Simulation summary

gaseous Ag(hfac)(PH3) (hfac: hexafluoroacetylacetonato) was studied in PBE0-D3(BJ), where its min. d(Ag-O) (central atom–ligand) equals 2.217 Å, its maximum Ag-O distance between the central atom and its ligands equals 2.220 Å, its coordination bond length Ag-P, central atom to ligand equals 2.308 Å, its intrinsic atomic orbital partial charge on the central silver equals 0.63 e and its q_Bader(Ag), central atom equals 0.53 e. gaseous Ag(hfac)(vtms) (hfac: hexafluoroacetylacetonato, vtms: vinyltrimethylsilane) was studied in PBE0-D3(BJ), where its min. d(Ag-O) (central atom–ligand) equals 2.193 Å, its maximum Ag-O distance between the central atom and its ligands equals 2.197 Å, its min. d(Ag-C) (central atom–ligand) equals 2.209 Å, its maximum Ag-C distance between the central atom and its ligands equals 2.212 Å, its intrinsic atomic orbital partial charge on the central silver equals 0.81 e and its q_Bader(Ag), central atom equals 0.66 e. Within PBE0-D3(BJ), gaseous Ag(mmp) (mmp: 1-methoxy-2-methyl-2-propoxo) is found to have a min. d(Ag-O) (central atom–ligand) of 2.066 Å, a maximum Ag-O distance between the central atom and its ligands of 2.571 Å, an intrinsic atomic orbital partial charge on the central silver of 0.64 e and a q_Bader(Ag), central atom of 0.60 e.